Q: What does B2GP-PLYP-D3(BJ)//ωB97X-D3(BJ) give for the gas-phase dissociative electron attachment e⁻ + InHI2 → InHI + I⁻ (remark: not checked against measurements)?
A: The thermochemical threshold energy at 0 K is -0.09 eV.

Q: What does ωB97M-V//ωB97X-D3(BJ) give for the gas-phase dissociative ionization e⁻ + Al(CH2Ph)Cl2 → Al(CH2Ph)Cl⁺ (rearranged) + Cl + 2 e⁻ (remark: not checked against measurements)?
A: The thermochemical threshold energy at 0 K is 11.43 eV.

Q: What does CCSD(T)//ωB97X-D3(BJ) give for the gas-phase ion-pair formation e⁻ + AsHF → AsH⁺ + F⁻ + e⁻ (remark: not checked against measurements)?
A: The thermochemical threshold energy at 0 K is 10.38 eV.

Q: What does B2GP-PLYP-D3(BJ)//ωB97X-D3(BJ) give for the AlCl⁻ + SH channel of dissociative attachment to AlCl(SH) in the gas phase (remark: not checked against measurements)?
A: The thermochemical threshold energy at 0 K is 1.92 eV.

Q: What does r²SCAN-D4//ωB97X-D3(BJ) give for gas-phase OH⁺ formation via e⁻ + GeCl(OH)₃ → GeCl(OH)₂ + OH⁺ + 2e⁻ (remark: not checked against measurements)?
A: The thermochemical threshold energy at 0 K is 17.12 eV.

Q: What does PBE0-D3(BJ)//ωB97X-D3(BJ) give for the dipolar dissociation (DD) channel e⁻ + WO₂F₂ → O⁻ + [WOF₂]⁺ + e⁻ (gas phase) (remark: not checked against measurements)?
A: The thermochemical threshold energy at 0 K is 14.80 eV.

Task: estimate the r²SCAN-D4//ωB97X-D3(BJ) result for gas-phase CO⁺ formation via e⁻ + MnBr(CO) → MnBr + CO⁺ + 2e⁻ (remark: not checked against measurements).
Answer: thermochemical threshold energy at 0 K 14.79 eV

Task: estimate the ωB97M-V//ωB97X-D3(BJ) result for the dipolar dissociation (DD) channel e⁻ + ReCl₄ → Cl⁻ + [ReCl₃]⁺ + e⁻ (gas phase) (remark: not checked against measurements).
Answer: thermochemical threshold energy at 0 K 7.94 eV